DFT results

A defect pair of substitutional carbon and a fluorine interstitial in germanium (Ge) (in its lowest form at each charge) was studied in HSE06, where its change in formation energy at a hydrostatic volume change of -1.5% (charge +1, Fermi level at the valence band top) equals -72 meV, its change in formation energy at a hydrostatic volume change of +1.5% (charge +1, Fermi level at the valence band top) equals 68 meV, its change in formation energy at -2% biaxial strain in the (001) plane in the most favourable orientation (charge +1, Fermi level at the valence band top) equals -61 meV, its change in formation energy at +2% biaxial strain in the (001) plane in the most favourable orientation (charge +1, Fermi level at the valence band top) equals 245 meV, its change in formation energy at -1% strain under uniaxial stress along [110] in the most favourable orientation (charge +1, Fermi level at the valence band top) equals -4 meV and its change in formation energy at +1% strain under uniaxial stress along [110] in the most favourable orientation (charge +1, Fermi level at the valence band top) equals 19 meV.
A defect pair of substitutional fluorine on the oxygen site and substitutional titanium on the hafnium site in baddeleyite-type hafnium oxide (in its lowest form at each charge) was studied in HSE06 (remark: not checked against measurements), where its change in formation energy at a hydrostatic volume change of -1.5% (charge +1, Fermi level at the valence band top) equals -104 meV, its change in formation energy at a hydrostatic volume change of +1.5% (charge +1, Fermi level at the valence band top) equals 85 meV, its change in formation energy at -2% biaxial strain in the (001) plane (charge +1, Fermi level at the valence band top) equals -297 meV, its change in formation energy at +2% biaxial strain in the (001) plane (charge +1, Fermi level at the valence band top) equals 167 meV, its change in formation energy at -1% strain under uniaxial stress along [100] (charge +1, Fermi level at the valence band top) equals -54 meV and its change in formation energy at +1% strain under uniaxial stress along [100] (charge +1, Fermi level at the valence band top) equals 51 meV.
A defect pair of substitutional nitrogen on the oxygen site and substitutional silicon on the gallium site in β-gallium oxide (in its lowest form at each charge) was studied in HSE06 (remark: the pair may not be bound; the supercell may bias an open shell's anisotropy; not checked against measurements), where its change in formation energy at a hydrostatic volume change of -1.5% (charge +1, Fermi level at the valence band top) equals -45 meV, its change in formation energy at a hydrostatic volume change of +1.5% (charge +1, Fermi level at the valence band top) equals 42 meV, its change in formation energy at -2% biaxial strain in the (001) plane (charge +1, Fermi level at the valence band top) equals 0 meV, its change in formation energy at +2% biaxial strain in the (001) plane (charge +1, Fermi level at the valence band top) equals 88 meV, its change in formation energy at -1% strain under uniaxial stress along [100] (charge +1, Fermi level at the valence band top) equals 5 meV and its change in formation energy at +1% strain under uniaxial stress along [100] (charge +1, Fermi level at the valence band top) equals -5 meV.
Within HSE06, a defect pair of substitutional boron on the silicon site and a missing oxygen atom in α-quartz silica (space group P3_221) (in its lowest form at each charge) (remark: the pair may not be bound; not checked against measurements) is found to have a change in formation energy at a hydrostatic volume change of -1.5% (charge -1, Fermi level at the valence band top) of -77 meV, a change in formation energy at a hydrostatic volume change of +1.5% (charge -1, Fermi level at the valence band top) of 74 meV, a change in formation energy at -2% biaxial strain in the (001) plane (charge -1, Fermi level at the valence band top) of -157 meV, a change in formation energy at +2% biaxial strain in the (001) plane (charge -1, Fermi level at the valence band top) of 156 meV, a change in formation energy at -1% strain under uniaxial stress along [100] in the most favourable orientation (charge -1, Fermi level at the valence band top) of -74 meV and a change in formation energy at +1% strain under uniaxial stress along [100] in the most favourable orientation (charge -1, Fermi level at the valence band top) of -1 meV.
An arsenic-on-gallium antisite in gallium arsenide (GaAs) (in its lowest form at each charge) was studied in HSE06, where its change in formation energy at a hydrostatic volume change of -1.5% (charge +1, Fermi level at the valence band top) equals 55 meV, its change in formation energy at a hydrostatic volume change of +1.5% (charge +1, Fermi level at the valence band top) equals -53 meV, its change in formation energy at -2% biaxial strain in the (001) plane (charge +1, Fermi level at the valence band top) equals 155 meV, its change in formation energy at +2% biaxial strain in the (001) plane (charge +1, Fermi level at the valence band top) equals 48 meV, its change in formation energy at -1% strain under uniaxial stress along [110] (charge +1, Fermi level at the valence band top) equals 75 meV and its change in formation energy at +1% strain under uniaxial stress along [110] (charge +1, Fermi level at the valence band top) equals 8 meV.
A defect pair of substitutional arsenic on the nitrogen site and a missing nitrogen atom in gallium nitride (GaN) (in its lowest form at each charge) was studied in HSE06 (remark: not checked against measurements), where its change in formation energy at a hydrostatic volume change of -1.5% (charge 0) equals 274 meV, its change in formation energy at a hydrostatic volume change of +1.5% (charge 0) equals -278 meV, its change in formation energy at -2% biaxial strain in the (001) plane (charge 0) equals 431 meV, its change in formation energy at +2% biaxial strain in the (001) plane (charge 0) equals -543 meV, its change in formation energy at -1% strain under uniaxial stress along [100] in the most favourable orientation (charge 0) equals 23 meV and its change in formation energy at +1% strain under uniaxial stress along [100] in the most favourable orientation (charge 0) equals -115 meV.
A defect pair of substitutional carbon on the nitrogen site and substitutional oxygen on the nitrogen site in beta-silicon nitride (space group P6_3/m) (in its lowest form at each charge) was studied in HSE06 (remark: the pair may not be bound; the supercell may bias an open shell's anisotropy; not checked against measurements), where its change in formation energy at a hydrostatic volume change of -1.5% (charge +1, Fermi level at the valence band top) equals 63 meV, its change in formation energy at a hydrostatic volume change of +1.5% (charge +1, Fermi level at the valence band top) equals -64 meV, its change in formation energy at -2% biaxial strain in the (001) plane (charge +1, Fermi level at the valence band top) equals 84 meV, its change in formation energy at +2% biaxial strain in the (001) plane (charge +1, Fermi level at the valence band top) equals -107 meV, its change in formation energy at -1% strain under uniaxial stress along [100] in the most favourable orientation (charge +1, Fermi level at the valence band top) equals -5 meV and its change in formation energy at +1% strain under uniaxial stress along [100] in the most favourable orientation (charge +1, Fermi level at the valence band top) equals -31 meV.
Within HSE06, substitutional platinum on the silicon site in 4H-silicon carbide (space group P6_3mc) (in its lowest form at each charge) (remark: the spin is unsure; not checked against measurements) is found to have a change in formation energy at a hydrostatic volume change of -1.5% (charge 0) of 149 meV, a change in formation energy at a hydrostatic volume change of +1.5% (charge 0) of -143 meV, a change in formation energy at -2% biaxial strain in the (001) plane (charge 0) of 283 meV, a change in formation energy at +2% biaxial strain in the (001) plane (charge 0) of -337 meV, a change in formation energy at -1% strain under uniaxial stress along [100] in the most favourable orientation (charge 0) of 16 meV and a change in formation energy at +1% strain under uniaxial stress along [100] in the most favourable orientation (charge 0) of -106 meV.
Substitutional fluorine on the oxygen site in bixbyite scandium oxide (in its lowest form at each charge) was studied in HSE06 (remark: the supercell may bias an open shell's anisotropy; not checked against measurements), where its change in formation energy at a hydrostatic volume change of -1.5% (charge 0) equals 64 meV, its change in formation energy at a hydrostatic volume change of +1.5% (charge 0) equals -66 meV, its change in formation energy at -2% biaxial strain in the (001) plane in the most favourable orientation (charge 0) equals 82 meV, its change in formation energy at +2% biaxial strain in the (001) plane in the most favourable orientation (charge 0) equals -124 meV, its change in formation energy at -1% strain under uniaxial stress along [110] in the most favourable orientation (charge 0) equals 6 meV and its change in formation energy at +1% strain under uniaxial stress along [110] in the most favourable orientation (charge 0) equals -28 meV.
Within HSE06, a defect pair of a hydrogen interstitial and a hydrogen interstitial in cubic boron arsenide (in its lowest form at each charge) (remark: not checked against measurements) is found to have a change in formation energy at a hydrostatic volume change of -1.5% (charge 0) of 158 meV, a change in formation energy at a hydrostatic volume change of +1.5% (charge 0) of -154 meV, a change in formation energy at -2% biaxial strain in the (001) plane in the most favourable orientation (charge 0) of 317 meV, a change in formation energy at +2% biaxial strain in the (001) plane in the most favourable orientation (charge 0) of -317 meV, a change in formation energy at -1% strain under uniaxial stress along [110] in the most favourable orientation (charge 0) of 42 meV and a change in formation energy at +1% strain under uniaxial stress along [110] in the most favourable orientation (charge 0) of -115 meV.
Within HSE06, a vacancy of In next to interstitial H in InGaZnO4 (space group P2/m) (with its cations ordered, in its lowest form at each charge) (remark: the supercell may bias an open shell's anisotropy; not checked against measurements) is found to have a change in formation energy at a hydrostatic volume change of -1.5% (charge -1, Fermi level at the valence band top) of 16 meV, a change in formation energy at a hydrostatic volume change of +1.5% (charge -1, Fermi level at the valence band top) of -30 meV, a change in formation energy at -2% biaxial strain in the (001) plane (charge -1, Fermi level at the valence band top) of -91 meV, a change in formation energy at +2% biaxial strain in the (001) plane (charge -1, Fermi level at the valence band top) of -58 meV, a change in formation energy at -1% strain under uniaxial stress along [100] (charge -1, Fermi level at the valence band top) of -33 meV and a change in formation energy at +1% strain under uniaxial stress along [100] (charge -1, Fermi level at the valence band top) of 23 meV.
A defect pair of substitutional aluminum and substitutional aluminum in silicon (Si) (in its lowest form at each charge) was studied in HSE06, where its change in formation energy at a hydrostatic volume change of -1.5% (charge 0) equals 113 meV, its change in formation energy at a hydrostatic volume change of +1.5% (charge 0) equals -114 meV, its change in formation energy at -2% biaxial strain in the (001) plane in the most favourable orientation (charge 0) equals 112 meV, its change in formation energy at +2% biaxial strain in the (001) plane in the most favourable orientation (charge 0) equals -239 meV, its change in formation energy at -1% strain under uniaxial stress along [110] in the most favourable orientation (charge 0) equals -17 meV and its change in formation energy at +1% strain under uniaxial stress along [110] in the most favourable orientation (charge 0) equals -89 meV.
Within HSE06, substitutional mercury on the silicon site in zincblende Si0.5Ge0.5 (an ordered alloy, in its lowest form at each charge) (remark: the spin is unsure; not checked against measurements) is found to have a change in formation energy at a hydrostatic volume change of -1.5% (charge 0) of 91 meV, a change in formation energy at a hydrostatic volume change of +1.5% (charge 0) of -90 meV, a change in formation energy at -2% biaxial strain in the (001) plane in the most favourable orientation (charge 0) of 7 meV, a change in formation energy at +2% biaxial strain in the (001) plane in the most favourable orientation (charge 0) of -237 meV and a change in formation energy at -1% strain under uniaxial stress along [110] in the most favourable orientation (charge 0) of 4 meV.
Within HSE06, substitutional aluminum on the silicon site in orthorhombic disilicon dinitride oxide (Si2N2O) (space group Cmc2_1) (in its lowest form at each charge) (remark: the supercell may bias an open shell's anisotropy; not checked against measurements) is found to have a change in formation energy at a hydrostatic volume change of -1.5% (charge +1, Fermi level at the valence band top) of 57 meV, a change in formation energy at a hydrostatic volume change of +1.5% (charge +1, Fermi level at the valence band top) of -76 meV, a change in formation energy at -2% biaxial strain in the (001) plane (charge +1, Fermi level at the valence band top) of 38 meV, a change in formation energy at +2% biaxial strain in the (001) plane (charge +1, Fermi level at the valence band top) of -195 meV, a change in formation energy at -1% strain under uniaxial stress along [100] (charge +1, Fermi level at the valence band top) of 24 meV and a change in formation energy at +1% strain under uniaxial stress along [100] (charge +1, Fermi level at the valence band top) of -35 meV.
Within PBEsol, substitutional titanium in molybdenum (Mo) (remark: this method missed its lab check) is found to have a change in formation energy at a hydrostatic volume change of -1.5% of -11 meV, a change in formation energy at a hydrostatic volume change of +1.5% of 6 meV, a change in formation energy at -2% biaxial strain in the (110) plane of -24 meV, a change in formation energy at +2% biaxial strain in the (110) plane of 4 meV, a change in formation energy at -1% strain under uniaxial stress along [100] of -2 meV and a change in formation energy at +1% strain under uniaxial stress along [100] of 3 meV.
Zr on Y's site in cubic Y2O3 (space group Ia-3) (in its lowest form at each charge) was studied in HSE06 (remark: not checked against measurements), where its change in formation energy at a hydrostatic volume change of -1.5% (charge +1, Fermi level at the valence band top) equals -103 meV, its change in formation energy at a hydrostatic volume change of +1.5% (charge +1, Fermi level at the valence band top) equals 100 meV, its change in formation energy at -2% biaxial strain in the (001) plane in the most favourable orientation (charge +1, Fermi level at the valence band top) equals -110 meV, its change in formation energy at +2% biaxial strain in the (001) plane in the most favourable orientation (charge +1, Fermi level at the valence band top) equals 188 meV, its change in formation energy at -1% strain under uniaxial stress along [110] in the most favourable orientation (charge +1, Fermi level at the valence band top) equals -35 meV and its change in formation energy at +1% strain under uniaxial stress along [110] in the most favourable orientation (charge +1, Fermi level at the valence band top) equals 21 meV.
Within HSE06, As on Zn's site in wurtzite ZnO (space group P63mc) (in its lowest form at each charge) (remark: not checked against measurements) is found to have a change in formation energy at a hydrostatic volume change of -1.5% (charge +3, Fermi level at the valence band top) of 206 meV, a change in formation energy at a hydrostatic volume change of +1.5% (charge +3, Fermi level at the valence band top) of -212 meV, a change in formation energy at -2% biaxial strain in the (001) plane (charge +3, Fermi level at the valence band top) of 373 meV, a change in formation energy at +2% biaxial strain in the (001) plane (charge +3, Fermi level at the valence band top) of -426 meV, a change in formation energy at -1% strain under uniaxial stress along [100] (charge +3, Fermi level at the valence band top) of 105 meV and a change in formation energy at +1% strain under uniaxial stress along [100] (charge +3, Fermi level at the valence band top) of -9 meV.
The phosphorus self-interstitial in gallium phosphide (GaP) (in its lowest form at each charge) was studied in HSE06 (remark: not checked against measurements), where its change in formation energy at a hydrostatic volume change of -1.5% (charge 0) equals 181 meV, its change in formation energy at a hydrostatic volume change of +1.5% (charge 0) equals -176 meV, its change in formation energy at -1% strain under uniaxial stress along [110] in the most favourable orientation (charge 0) equals -5 meV and its change in formation energy at +1% strain under uniaxial stress along [110] in the most favourable orientation (charge 0) equals -117 meV.
Mn on Ti's site in anatase TiO2 (space group I41/amd) (in its lowest form at each charge) was studied in HSE06 (remark: the supercell may bias an open shell's anisotropy; not checked against measurements), where its change in formation energy at a hydrostatic volume change of -1.5% (charge 0) equals -74 meV, its change in formation energy at a hydrostatic volume change of +1.5% (charge 0) equals 70 meV, its change in formation energy at -2% biaxial strain in the (001) plane (charge 0) equals -22 meV, its change in formation energy at +2% biaxial strain in the (001) plane (charge 0) equals 28 meV, its change in formation energy at -1% strain under uniaxial stress along [100] (charge 0) equals -5 meV and its change in formation energy at +1% strain under uniaxial stress along [100] (charge 0) equals 5 meV.
Within HSE06, a defect pair of substitutional nitrogen on the oxygen site and a hydrogen interstitial in corundum (alumina) (in its lowest form at each charge) (remark: the pair may not be bound; not checked against measurements) is found to have a change in formation energy at a hydrostatic volume change of -1.5% (charge -2, Fermi level at the valence band top) of 224 meV, a change in formation energy at a hydrostatic volume change of +1.5% (charge -2, Fermi level at the valence band top) of -224 meV, a change in formation energy at -2% biaxial strain in the (001) plane (charge -2, Fermi level at the valence band top) of 682 meV, a change in formation energy at +2% biaxial strain in the (001) plane (charge -2, Fermi level at the valence band top) of -1092 meV, a change in formation energy at -1% strain under uniaxial stress along [100] in the most favourable orientation (charge -2, Fermi level at the valence band top) of 90 meV and a change in formation energy at +1% strain under uniaxial stress along [100] in the most favourable orientation (charge -2, Fermi level at the valence band top) of -218 meV.
Within PBEsol, substitutional iron on the titanium site in rocksalt titanium carbide (space group Fm-3m) (remark: not checked against measurements) is found to have a change in formation energy at a hydrostatic volume change of -1.5% of -96 meV, a change in formation energy at a hydrostatic volume change of +1.5% of 91 meV, a change in formation energy at -2% biaxial strain in the (001) plane of -217 meV, a change in formation energy at +2% biaxial strain in the (001) plane of 171 meV, a change in formation energy at -1% strain under uniaxial stress along [100] of -42 meV and a change in formation energy at +1% strain under uniaxial stress along [100] of 37 meV.
Fe on Mg's site in MgO (space group Fm-3m) (in its lowest form at each charge) was studied in HSE06 (remark: the supercell may bias an open shell's anisotropy; not checked against measurements), where its change in formation energy at a hydrostatic volume change of -1.5% (charge +1, Fermi level at the valence band top) equals 9 meV, its change in formation energy at a hydrostatic volume change of +1.5% (charge +1, Fermi level at the valence band top) equals -7 meV, its change in formation energy at -2% biaxial strain in the (001) plane in the most favourable orientation (charge +1, Fermi level at the valence band top) equals 68 meV, its change in formation energy at +2% biaxial strain in the (001) plane in the most favourable orientation (charge +1, Fermi level at the valence band top) equals 15 meV, its change in formation energy at -1% strain under uniaxial stress along [110] in the most favourable orientation (charge +1, Fermi level at the valence band top) equals 36 meV and its change in formation energy at +1% strain under uniaxial stress along [110] in the most favourable orientation (charge +1, Fermi level at the valence band top) equals 42 meV.
Nb on Al's site in L12 Al3Sc (space group Pm-3m) was studied in PBEsol (remark: not checked against measurements), where its change in formation energy at a hydrostatic volume change of -1.5% equals 61 meV, its change in formation energy at a hydrostatic volume change of +1.5% equals -58 meV, its change in formation energy at -2% biaxial strain in the (001) plane in the most favourable orientation equals 15 meV, its change in formation energy at +2% biaxial strain in the (001) plane in the most favourable orientation equals -185 meV, its change in formation energy at -1% strain under uniaxial stress along [100] in the most favourable orientation equals 2 meV and its change in formation energy at +1% strain under uniaxial stress along [100] in the most favourable orientation equals -66 meV.
Fe on Al's site in wurtzite AlN (space group P63mc) (in its lowest form at each charge) was studied in HSE06 (remark: not checked against measurements), where its change in formation energy at a hydrostatic volume change of -1.5% (charge +1, Fermi level at the valence band top) equals 27 meV, its change in formation energy at a hydrostatic volume change of +1.5% (charge +1, Fermi level at the valence band top) equals -27 meV, its change in formation energy at -2% biaxial strain in the (001) plane (charge +1, Fermi level at the valence band top) equals 21 meV, its change in formation energy at +2% biaxial strain in the (001) plane (charge +1, Fermi level at the valence band top) equals -25 meV, its change in formation energy at -1% strain under uniaxial stress along [100] (charge +1, Fermi level at the valence band top) equals -2 meV and its change in formation energy at +1% strain under uniaxial stress along [100] (charge +1, Fermi level at the valence band top) equals -3 meV.